{"formula": "InAl7N8", "sg": "Pm", "case": "on the lattice of GaAl7N8", "xc": "HSE06@PBE", "theoretical band gap Eg [eV]": 4.33}
{"formula": "α-HgS", "xc": "r2SCAN+D3(BJ)", "theoretical Eg (direct) [eV]": 1.515, "measured": "band gap = 2.0 eV (α (cinnabar, hexagonal))"}